First-principles data

α-cristobalite SiO2(101) with 4.9 single silanols per nm², band of the Si-O stretch of OH bonded to Hf and Si (one mode per cell) at the reacting site after the step O-HfBr3* + H → O-HfBr2* + HBr (earlier: HfBr4 binds at O-H and loses Br as HBr), 1.6 nm² cell
functional: r2SCAN+rVV10
remark: not checked against measurements; the product may have lower forms; less sure, as it couples to atoms that were held
I<sub>IR</sub> per cell (E ⊥ surface): 42 km/mol